Computed values

Si3As4O12 [I-43d] / DFT-r2SCAN / volume 14.3 Å³/atom
AgSb2Te3Cl [P21/m] / r2SCAN+rVV10 / volume 28.9 Å³/atom
CsAu5 [P6/mmm] / DFT-r2SCAN / volume 23.2 Å³/atom
ZnTaAsO6 [P2/m] / DFT-r2SCAN / volume 10.8 Å³/atom